First-principles data

intermetallic Ti5Pt3 (space group P63/mcm), neutral titanium vacancy (15-fold site), 32-atom cell, Ti-rich by r2SCAN+SOC (remark: doubtful: it includes the strain energy of another functional's geometry) => defect formation energy 3.47 eV
barium strontium copper oxide (BaSrCu2O3) (space group P-1) by r²SCAN (remark: doubtful) => hole mass (harmonic mean over directions) 4.153 m_e